Simulation summary

[RPBE//r2SCAN+rVV10] H-passivated Si(001)-(2×1), neutral P atom on Si's site, 2.36 nm² cell (remark: r2SCAN+rVV10 missed its lab check): E_seg, 9th → 6th layer (negative if favorable) = 0.01 eV, segregation energy from the ninth atomic layer to the top atomic layer, with that site's H gone to the gas as ½ H2 (negative if favourable) = -0.78 eV